{"formula": "L12 Ag3Au", "sg": "Pm-3m", "xc": "PBE", "remark": "doubtful", "mean Fermi velocity [10⁵ m/s]": 10.48}